rev-vdW-DF2 run on Zr3S3Se2Te (space group Cm), sheet, 1 layer finished: formation energy per atom = -1.38 eV atom⁻¹
GGA-PBEsol run on BaCaZnP2 (space group Cmc21), (100) surface, 8.3 Å film finished: surface energy = 0.94 J/m2